{"compound": "orthorhombic CuTe(001)/orthorhombic ZrGeTe4(010)", "method": "r2SCAN+rVV10", "remark": "this method failed a lab check: work of separation", "W_sep [J m⁻²]": 0.225}
{"compound": "Pb(111) on a ZrSiO4(101) substrate", "method": "r2SCAN+rVV10 with HSE06 band edges", "Φ_Bn [eV]": 2.66}
{"compound": "tetragonal Ca4Sb2O(001) on tetragonal CaO2(001)", "method": "r2SCAN+rVV10 with HSE06 band edges", "valence band discontinuity ΔE_v (positive if higher in Ca4Sb2O) [eV]": 2.44, "conduction band discontinuity ΔE_c (positive if higher in Ca4Sb2O) [eV]": -1.30}
{"compound": "ordered Ta0.5Nb0.5C", "space_group": "R-3m", "method": "DFT (r2SCAN)", "total magnetic moment per atom [μB/atom]": 0.00}
{"compound": "cubic Cu3VS4(110) on cubic GaSb(110)", "method": "r2SCAN+rVV10 with HSE06 band edges", "valence band discontinuity ΔE_v (positive if higher in Cu3VS4) [eV]": -0.774, "conduction band discontinuity ΔE_c (positive if higher in Cu3VS4) [eV]": 0.613}
{"compound": "InSe(0001) (P63/mmc) on B3 BeTe(110), coincidence cell 3", "method": "r2SCAN+rVV10 with HSE06 band edges", "valence band discontinuity ΔE_v (positive if higher in InSe) [eV]": -0.170, "conduction band discontinuity ΔE_c (positive if higher in InSe) [eV]": -1.43}
{"compound": "R-3m Cs2O(0001) on P43212 ZnP2(001)", "method": "r2SCAN+rVV10", "W_sep [J m⁻²]": 0.325, "smallest cross-interface atomic separation [Å]": 3.57, "interface dipole [eV]": -1.88}
{"compound": "orthorhombic ScGe(111) on a half-Heusler HoNiSb(110) substrate", "method": "r2SCAN+rVV10 with HSE06 band edges", "remark": "this method failed a lab check: a barrier's change between two metals on one substrate; 4f levels left out", "Φ_Bn [eV]": 0.184, "Φ_Bp [eV]": 0.230}
{"compound": "interface between NbGe2 and GaAs(001)", "method": "DFT (r2SCAN)", "areal energy density of the interface [J m⁻²]": 1.14}
{"compound": "orthorhombic TiSi(110)/monoclinic HfSe3(10-1), coincidence cell 2", "method": "r2SCAN+rVV10", "smallest cross-interface atomic separation [Å]": 2.31, "interface dipole [eV]": -0.966}
{"compound": "zinc-blende BN(100) on tetragonal Cu2CdSnS4(001)", "method": "r2SCAN+rVV10 with HSE06 band edges", "valence band discontinuity ΔE_v (positive if higher in BN) [eV]": -0.927, "conduction band discontinuity ΔE_c (positive if higher in BN) [eV]": 3.80}
{"compound": "P21/m ZrTe3(001) on R-3c AlF3(11-20)", "method": "r2SCAN+rVV10 with HSE06 band edges", "remark": "this method failed a lab check: a barrier's change between two metals on one substrate", "Φ_Bn [eV]": 2.09, "Φ_Bp [eV]": 8.65}